DFT results

Task: estimate the r2SCAN+rVV10 result for a short-circuited Ir(001)/BaTiO$_3$(001)/Ir(001) capacitor with a tetragonal P4mm film (16 cation planes thick, ending in TiO2 below and BaO above, fcc Ir strained to fit the film, abrupt single-domain model, polarized toward the top interface, at the interface that the polarization points away from) (remark: not checked against measurements).
Answer: interfacial O–Ir contact density (O in the film, Ir in the electrode) 12.7 per nm², d$_{min}$(O_film–Ir_electrode) 2.05 angstrom, average contact length d$_{avg}$ from oxygen in the film to iridium in the electrode 2.05 angstrom, interfacial Ti–Ir contact density (Ti in the film, Ir in the electrode) 25.4 per nm², d$_{min}$(Ti_film–Ir_electrode) 2.89 angstrom and average contact length d$_{avg}$ from titanium in the film to iridium in the electrode 2.89 angstrom